hydroxylated α-Al2O3 substrate, (0001) face, bridging OH site density 15.3 nm⁻², reaction O-H* + (O)2HfCl2* → (O)3HfCl* + HCl (later ligand exchange; following O-H* + HfCl4 → O-HfCl3* + HCl and then O-H* + O-HfCl3* → (O)2HfCl2* + HCl; the grafted Hf is bonded to two O and one OH of the surface), lateral cell area of 1.37 nm²; HSE06-D3(BJ)//r²SCAN+rVV10 (remark: r2SCAN+rVV10 missed its lab check on barriers; a lower path may exist; may be largely strain; the saddle may be that of another motion); forward activation energy: 2.00 eV; activation energy of the reverse reaction starting from an intermediate: 0.10 eV
α-cristobalite SiO2 cut along the (101) plane and hydroxylated to 4.9 Q³ Si–OH groups per nm², etch step (*O)SiF(CH3)2 + HCl(g) → *OH + SiClF(CH3)2(g) (HCl breaking the last Si-O back bond), 1.63 nm² slab model; RPBE//r²SCAN+rVV10 (remark: r2SCAN+rVV10 missed its lab check on barriers); activation energy from the adsorbed state: 1.16 eV; transition-state energy minus the sum of the isolated reactant energies: 1.16 eV; energy barrier for the back reaction from the adsorbed product complex: 0.98 eV